Simulation summary

[LAK on r2SCAN geometries] amorphous InGaZnO₄, O atom (bonded to 1 In, 1 Ga and 1 Zn; 3.32 Å from the defect) at an O vacancy (charge 0; the missing O was bonded to 1 In and 3 Zn; nearest metals Zn at 1.7 Å, Zn at 1.9 Å, In at 2.0 Å, Zn at 2.5 Å and Ga at 3.5 Å) (remark: such values missed their lab check; a learned potential made the glass; it may ionize in a larger cell): electric quadrupole coupling constant C_Q of the O-17 nucleus = 4.06 MHz